{"formula": "CrMo4W4", "sg": "Fmmm", "case": "(010) slab, 14.0-Å-thick slab", "xc": "MACE-MPA-0 (machine-learned potential)", "surface energy [J/m2]": 3.41}
{"formula": "VZr2N3", "sg": "Immm", "case": "(010) slab, 6.7-Å-thick slab", "xc": "r²SCAN", "remark": "doubtful: it includes the strain energy of another functional's geometry", "surface energy [J/m2]": 1.66}
{"formula": "AgMg2Ca3", "sg": "P4/mmm", "case": "(110) slab, 7.9-Å-thick slab", "xc": "PET-OMat-S (machine-learned potential)", "surface energy [J/m2]": 0.50}
{"formula": "Sr4Sb2N", "sg": "I4/mmm", "case": "(100) slab, 10.0-Å-thick slab", "xc": "PBEsol", "surface energy [J/m2]": 0.67}
{"formula": "Cu4Pd5W", "sg": "P4/mmm", "case": "(110) slab, 3.9-Å-thick slab", "xc": "EAM (force field)", "surface energy [J/m2]": 1.73}
{"formula": "Zn2SiO4", "sg": "I-42m", "case": "(101) slab, 12.1-Å-thick slab", "xc": "r²SCAN", "surface energy [J/m2]": 0.79}
{"formula": "YScAl2N4", "sg": "R3m", "case": "(11-20) surface, 6.2 Å film", "xc": "vdW-DF3-opt1", "remark": "doubtful: it includes the strain energy of another functional's geometry", "surface energy [J/m2]": 2.28}
{"formula": "InY3Mg2", "sg": "P-3m1", "case": "(11-20) slab, 10.6-Å-thick slab", "xc": "SOGGA", "surface energy [J/m2]": 1.15}
{"formula": "Ni2La3N3P2", "sg": "I4/mmm", "case": "(100) slab, 3.8-Å-thick slab", "xc": "r²SCAN", "surface energy [J/m2]": 1.21}
{"formula": "YbPdBi", "sg": "F-43m", "case": "(110) surface, 9.4 Å film", "xc": "r²SCAN", "remark": "doubtful", "surface energy [J/m2]": 0.92}
{"formula": "TaV2W3", "sg": "P4/mmm", "case": "(110) surface, 8.8 Å film", "xc": "PBEsol", "surface energy [J/m2]": 3.10}
{"formula": "NbTa11", "sg": "Cmmm", "case": "(010) slab, 7.0-Å-thick slab", "xc": "r²SCAN", "surface energy [J/m2]": 2.61}
{"formula": "B4 MgS", "case": "(11-20) slab, 18.1-Å-thick slab", "xc": "PET-OMAD-S (machine-learned potential)", "surface energy [J/m2]": 0.58}
{"formula": "SnPd2Sc2", "sg": "P4/mbm", "case": "(100) slab, 15.0-Å-thick slab", "xc": "PET-OMAD-S (machine-learned potential)", "surface energy [J/m2]": 1.38}
{"formula": "Ni3CoFe", "sg": "R3m", "case": "(11-20) slab, 8.6-Å-thick slab", "xc": "PET-OMat-S (machine-learned potential)", "surface energy [J/m2]": 2.40}
{"formula": "MgCa2PAs", "sg": "Cmc21", "case": "(010) slab, 7.9-Å-thick slab", "xc": "r2SCAN+rVV10", "surface energy [J/m2]": 1.06}
{"formula": "Al5Ga2N7", "sg": "C2/m", "case": "(001) slab, 12.8-Å-thick slab", "xc": "r²SCAN", "surface energy [J/m2]": 1.69}
{"formula": "Ag2PdBa", "sg": "R-3m", "case": "(11-20) slab, 9.3-Å-thick slab", "xc": "PET-OMat-S (machine-learned potential)", "surface energy [J/m2]": 0.63}
{"formula": "Cu5Au4Pt", "sg": "P4/mmm", "case": "(101) slab, 11.0-Å-thick slab", "xc": "PBEsol", "surface energy [J/m2]": 1.61}
{"formula": "BaAu2BiSb", "sg": "P4/nmm", "case": "(100) surface, 4.9 Å film", "xc": "LDA", "surface energy [J/m2]": 0.76}
{"formula": "Fe", "sg": "R-3m", "case": "(0001) slab, 19.3-Å-thick slab", "xc": "HSE06", "remark": "doubtful: it includes the strain energy of another functional's geometry", "surface energy [J/m2]": 2.82, "expt.": "Fe (phase not stated): mean surface energy 2.1 J/m² (generally measured just below melting point)"}
{"formula": "AuRbCsCl", "sg": "R3m", "case": "(11-20) slab, 7.2-Å-thick slab", "xc": "vdW-DF-cx", "remark": "doubtful: it includes the strain energy of another functional's geometry", "surface energy [J/m2]": 0.33}
{"formula": "Co3FeSc2", "sg": "P63/mmc", "case": "(10-10) slab, 4.2-Å-thick slab", "xc": "PBEsol", "surface energy [J/m2]": 2.15}
{"formula": "NiPd2RuGe2", "sg": "P42/nmc", "case": "(100) slab, 3.7-Å-thick slab", "xc": "PBEsol", "surface energy [J/m2]": 1.72}